Task: estimate the HISS result for a stack of SiO2 on the polar faces of 4H-SiC (model 4) (interface 1, the Si face, (0001), of 4H-SiC against SiO2) (remark: one small model of the interface; the same calculation in HSE06 missed its lab check).
Answer: valence band offset (VBM of 4H-SiC less that of amorphous SiO2) 2.88 eV and conduction band offset (CBM of amorphous SiO2 less that of 4H-SiC) 1.99 eV

Task: estimate the HSE result for a stack of orthorhombic HfO2(100) on amorphous Al2O3 (interface 2) (remark: one small model of the interface; this method missed its lab check).
Answer: valence band offset (VBM of orthorhombic HfO2 less that of amorphous Al2O3) -0.49 eV and conduction band offset (CBM of amorphous Al2O3 less that of orthorhombic HfO2) -0.10 eV

Q: What does HISS give for a stack of SiO2 on Si(111) (model 2) (interface 1) (remark: one small model of the interface; the same calculation in HSE06 missed its lab check)?
A: The valence-band offset between Si and amorphous SiO2, positive when the Si VBM is higher is 4.29 eV and the conduction band offset, EC(a-SiO2) − EC(Si) is 2.84 eV.

Task: estimate the r²SCAN result for a stack of HfO2/SiO2 on Si0.75Ge0.25(001) strained to Si (interface 4, the lower (001) face of Si0.75Ge0.25 against SiO2) (remark: one small model of the interface; the alloy is an ordered stand-in; the same calculation in HSE06 missed its lab check).
Answer: hole barrier from Si0.75Ge0.25 into amorphous SiO2 (VBM of Si0.75Ge0.25 minus VBM of amorphous SiO2) 3.46 eV and E_CBM(a-SiO2) − E_CBM(Si0.75Ge0.25) 2.33 eV

Task: estimate the HSE result for a stack of amorphous SiO2 on rutile SnO2(101) (interface 1) (remark: one small model of the interface; this method missed its lab check).
Answer: valence band offset (VBM of rutile SnO2 less that of amorphous SiO2) -0.14 eV and conduction band offset (CBM of amorphous SiO2 less that of rutile SnO2) 4.75 eV

Task: estimate the HSE result for a HfO2/SiO2 bilayer on Si(001) (interface 1, the upper (001) face of Si against SiO2) (remark: one small model of the interface; this method missed its lab check).
Answer: valence-band offset between Si and amorphous SiO2, positive when the Si VBM is higher 3.95 eV and conduction band offset, EC(a-SiO2) − EC(Si) 2.39 eV

Task: estimate the r²SCAN result for an a-HfO2/a-In2O3 stack (interface 2) (remark: one small model of the interface; the same calculation in HSE06 missed its lab check).
Answer: VBM of a-In2O3 referenced to the VBM of a-HfO2 -0.04 eV and conduction band edge offset between amorphous In2O3 and amorphous HfO2 (positive when the In2O3 edge is lower) 3.36 eV

Task: estimate the rev-vdW-DF2 with spin-orbit coupling result for monolayer WS2 on a polar monolayer of α-In2Se3-type Ga2S3 (2×2 on √3×√3 cells, rotated by 30°, the polar layer strained to fit, the polar layer's dipole towards WS2, which lies on its fourfold side) (remark: not checked against measurements).
Answer: valence band discontinuity (Ev of WS2 minus Ev of the polar layer) -0.007 eV, valence band maximum of WS2 relative to the vacuum level below the polar layer -7.035 eV, energy of the WS2 conduction band minimum minus that of the polar layer -0.025 eV and lowest conduction-band energy of WS2 referred to the vacuum on the polar-layer side of the heterostructure -5.437 eV

Task: estimate the TASK result for an a-HfO2/a-SiO2 stack (interface 2) (remark: one small model of the interface; the same calculation in HSE06 missed its lab check).
Answer: VBM of a-HfO2 referenced to the VBM of a-SiO2 0.48 eV and conduction band edge offset between amorphous HfO2 and amorphous SiO2 (positive when the HfO2 edge is lower) 2.70 eV

Task: estimate the r²SCAN result for a stack of amorphous Al2O3 on bixbyite In2O3(001) (interface 2) (remark: one small model of the interface; the same calculation in HSE06 missed its lab check).
Answer: valence band offset (VBM of bixbyite In2O3 less that of amorphous Al2O3) -0.56 eV and conduction band offset (CBM of amorphous Al2O3 less that of bixbyite In2O3) 3.26 eV

Task: estimate the rev-vdW-DF2 result for monolayer HfSe2 on a polar monolayer of α-In2Se3-type Ga2Se3 (1×1 on 1×1 cells, the polar layer strained to fit, the polar layer's dipole away from HfSe2, which lies on its sixfold side) (remark: not checked against measurements).
Answer: valence band discontinuity (Ev of HfSe2 minus Ev of the polar layer) 0.313 eV, valence band maximum of HfSe2 relative to the vacuum level below the polar layer -4.568 eV, energy of the HfSe2 conduction band minimum minus that of the polar layer -0.320 eV and lowest conduction-band energy of HfSe2 referred to the vacuum on the polar-layer side of the heterostructure -4.126 eV

Task: estimate the r²SCAN result for a stack of SiO2 on Ge(001) (interface 1) (remark: one small model of the interface; the same calculation in HSE06 missed its lab check).
Answer: valence-band offset between Ge and amorphous SiO2, positive when the Ge VBM is higher 2.72 eV and conduction band offset, EC(a-SiO2) − EC(Ge) 3.38 eV

Q: What does r²SCAN give for GeO2 on (111)-oriented germanium (interface 2) (remark: one small model of the interface; the same calculation in HSE06 missed its lab check)?
A: The valence-band offset between Ge and amorphous GeO2, positive when the Ge VBM is higher is 2.84 eV and the conduction band offset, EC(a-GeO2) − EC(Ge) is 0.83 eV.

Q: What does TASK give for a stack of Al2O3 on As-terminated In0.5Ga0.5As(001) (interface 2, the lower As-terminated (001) face of In0.5Ga0.5As against Al2O3) (remark: one small model of the interface; the alloy is an ordered stand-in; the same calculation in HSE06 missed its lab check)?
A: The hole barrier from In0.5Ga0.5As into amorphous Al2O3 (VBM of In0.5Ga0.5As minus VBM of amorphous Al2O3) is 3.31 eV and the E_CBM(a-Al2O3) − E_CBM(In0.5Ga0.5As) is 1.98 eV.

Task: estimate the HISS result for coherent In0.5Ga0.5As/InP(001) heterostructure with no strain relaxation in In0.5Ga0.5As (interface 2) (remark: the alloy is an ordered stand-in; the same calculation in HSE06 missed its lab check).
Answer: valence band offset (VBM of In0.5Ga0.5As less that of InP) 0.50 eV

Q: What does rev-vdW-DF2 with spin-orbit coupling give for ML HfSe2 atop polar ML CuInP2Se6 (√3×√3 on 1×1 cells, rotated by 30°, the polar layer strained to fit, the polar layer's dipole away from HfSe2, which lies on its side without the Cu) (remark: not checked against measurements)?
A: The valence band discontinuity (Ev of HfSe2 minus Ev of the polar layer) is 0.419 eV, the valence band maximum of HfSe2 relative to the vacuum level below the polar layer is -5.136 eV, the energy of the HfSe2 conduction band minimum minus that of the polar layer is -0.143 eV and the lowest conduction-band energy of HfSe2 referred to the vacuum on the polar-layer side of the heterostructure is -4.831 eV.